## Mo atom inserted into amorphous Ta₅₀C₂₅N₂₅, relaxed from the largest voids, mean over sites
PBEsol on r2SCAN geometries results
remark: not checked against measurements; a learned potential made the glass; the glass settled further at some sites
solution energy relative to bulk Mo: -0.13 eV

## amorphous InGaZnO4, Ga atom (bonded to 4 O; 3.95 Å from the defect) at an O vacancy (charge 0; the missing O was bonded to 3 In and 1 Zn; nearest metals Zn at 1.6 Å, In at 2.0 Å, In at 2.3 Å, In at 2.5 Å and Zn at 3.0 Å)
r2SCAN results
remark: not checked against measurements; a learned potential made the glass; with the core hole its sign may differ
initial-state contribution to the Ga 1s binding energy shift from the average over Ga atoms in the defect-free film: -0.15 eV
initial-state Ga 1s core-level binding energy shift relative to the same atom in the defect-free structure: -0.04 eV